tetragonal AgIn₃Sb₂Te₂ (space group No. 115)
functional: PBEsol
formation energy: -0.14 eV per atom

orthorhombic ZrTi₂V₆Mn₃ (space group No. 71)
functional: HSE06
formation energy: 0.27 eV per atom

cubic LaCrF₆ (space group No. 225)
functional: HSE06
formation energy: -3.68 eV per atom

monoclinic Cs₄Pb₄I₇Cl₅ (space group No. 6)
functional: AM05
remark: doubtful: it includes the strain energy of another functional's geometry
formation energy: -1.23 eV per atom

orthorhombic V₂AuS₄ (space group No. 44)
functional: r2SCAN
formation energy: -0.90 eV per atom

tetragonal Ca₂La₂Ir₈As₇P (space group No. 107)
functional: PBEsol
formation energy: -0.65 eV per atom

rhombohedral Cu₃NiTeSe₃ (space group No. 160)
functional: MACE-MPA-0 (machine-learned potential)
formation energy: -0.14 eV per atom

MgCdTaPd9 (space group I4/mmm)
functional: HSE06
remark: doubtful: it includes the strain energy of another functional's geometry
formation energy: -0.58 eV per atom